Task: estimate the r2SCAN+rVV10 result for monoclinic CdTeI (space group C2/m).
Answer: density 5.49 g/cm³, E$_{hull}$ (compound itself excluded from the hull) 31 meV per atom and cohesive energy E$_c$ 2.26 eV atom⁻¹

Q: What does r2SCAN meta-GGA give for rhombohedral Zr$_5$Ti$_3$N$_8$ (space group R$\bar{3}$m)?
A: The density is 6.63 g/cm³, the E$_{hull}$ (compound itself excluded from the hull) is 63 meV per atom, the cohesive energy E$_c$ is 6.94 eV atom⁻¹ and the density of states at the Fermi energy is 0.39 per eV per atom.

Q: What does r2SCAN meta-GGA give for Sc3MnC3 (space group Cmcm)?
A: The density is 4.07 g/cm³, the E$_{hull}$ (compound itself excluded from the hull) is 25 meV per atom, the cohesive energy E$_c$ is 5.97 eV atom⁻¹ and the density of states at the Fermi energy is 0.56 per eV per atom.

Q: What does r2SCAN+rVV10 give for monoclinic LiSr$_2$ReN$_4$ (space group P2$_1$/m)?
A: The density is 6.00 g/cm³, the E$_{hull}$ (compound itself excluded from the hull) is -163 meV per atom and the cohesive energy E$_c$ is 5.15 eV atom⁻¹.

Q: What does r2SCAN meta-GGA give for orthorhombic TaGa (space group Cmmm)?
A: The density is 12.73 g/cm³, the cohesive energy E$_c$ is 5.57 eV atom⁻¹ and the density of states at the Fermi energy is 0.38 per eV per atom.

Q: What does r2SCAN meta-GGA give for orthorhombic TiNb$_3$C$_4$ (space group Cmmm)?
A: The density is 7.08 g/cm³, the E$_{hull}$ (compound itself excluded from the hull) is 1 meV per atom, the cohesive energy E$_c$ is 7.55 eV atom⁻¹ and the density of states at the Fermi energy is 0.36 per eV per atom.

Q: What does r2SCAN meta-GGA give for hexagonal CaHg$_3$ (space group P6$_3$/mmc)?
A: The density is 10.85 g/cm³, the E$_{hull}$ (compound itself excluded from the hull) is -26 meV per atom, the cohesive energy E$_c$ is 1.30 eV atom⁻¹ and the density of states at the Fermi energy is 0.41 per eV per atom.

Q: What does r2SCAN meta-GGA give for monoclinic Sc$_2$Ge$_2$O$_7$ (space group P2$_1$/c)?
A: The density is 4.24 g/cm³, the E$_{hull}$ (compound itself excluded from the hull) is 26 meV per atom and the cohesive energy E$_c$ is 5.96 eV atom⁻¹.

Task: estimate the r2SCAN meta-GGA result for rhombohedral Zr$_3$N$_2$ (space group R$\bar{3}$c).
Answer: density 6.93 g/cm³, E$_{hull}$ (compound itself excluded from the hull) 31 meV per atom, cohesive energy E$_c$ 6.91 eV atom⁻¹ and density of states at the Fermi energy 0.38 per eV per atom

Task: estimate the r2SCAN+rVV10 result for tetragonal BiCuOTe (space group P4/nmm).
Answer: density 8.99 g/cm³, E$_{hull}$ (compound itself excluded from the hull) 23 meV per atom and cohesive energy E$_c$ 3.65 eV atom⁻¹

Task: estimate the r2SCAN meta-GGA result for orthorhombic Ca$_4$OSe$_3$ (space group Pmn2$_1$).
Answer: density 3.08 g/cm³, E$_{hull}$ (compound itself excluded from the hull) 222 meV per atom and cohesive energy E$_c$ 4.67 eV atom⁻¹

Q: What does r2SCAN meta-GGA give for cubic VFeSb (spin-restricted)?
A: The density is 7.98 g/cm³ and the cohesive energy E$_c$ is 4.07 eV atom⁻¹.

Task: estimate the r2SCAN meta-GGA result for tetragonal TiMoAl$_6$ (space group P4/mmm).
Answer: density 4.19 g/cm³, E$_{hull}$ (compound itself excluded from the hull) -1 meV per atom, cohesive energy E$_c$ 4.38 eV atom⁻¹ and density of states at the Fermi energy 0.22 per eV per atom

Task: estimate the r2SCAN meta-GGA result for monoclinic Y$_6$C$_3$Se$_2$ (space group C2/m).
Answer: density 5.12 g/cm³, E$_{hull}$ (compound itself excluded from the hull) -1 meV per atom, cohesive energy E$_c$ 5.92 eV atom⁻¹ and density of states at the Fermi energy 0.34 per eV per atom

Q: What does r2SCAN+rVV10 give for rhombohedral Ga$_4$AlAs$_5$ (space group R3m)?
A: The density is 5.01 g/cm³, the E$_{hull}$ (compound itself excluded from the hull) is 1 meV per atom and the cohesive energy E$_c$ is 3.59 eV atom⁻¹.

Task: estimate the r2SCAN meta-GGA result for monoclinic LaTc$_2$Ge$_2$ (space group C2/m).
Answer: density 8.24 g/cm³, E$_{hull}$ (compound itself excluded from the hull) -8 meV per atom, cohesive energy E$_c$ 5.41 eV atom⁻¹ and density of states at the Fermi energy 0.43 per eV per atom